{"compound": "Ti(CH3CH(CH3)OH)(CH3CH(CH3)O)(NH) adsorbed on N/Ti-terminated TiN(100)", "method": "r2SCAN+rVV10//rev-vdW-DF2", "remark": "the same calculation in rev-vdW-DF2 missed its lab check; some starts fell apart, so it may be short-lived", "E_form (ref. Ti(s), CH₄(g), H₂O(g), NH₃(g), H₂(g)) [eV]": 1.13}
{"compound": "a-InGaZnO (In:Ga:Zn = 3:1:1)", "system": "In atom (bonded to 6 O; to 5 O without the defect; 2.80 Å from the defect) at interstitial H (charge -1; as a hydroxyl; nearest metals In at 2.7 Å, In at 2.8 Å, In at 2.9 Å, In at 3.0 Å and Zn at 3.1 Å)", "method": "HSE06 on r2SCAN geometries", "remark": "such values missed their lab check, which had only other elements; a learned potential made the glass; metals trap two of the electrons, and in HSE06 such forms are almost never as stable as charge +1; includes a lasting rearrangement of the glass; the sign means little, as η is near 1", "¹¹⁵In nuclear quadrupole coupling constant (C_Q) [MHz]": 176}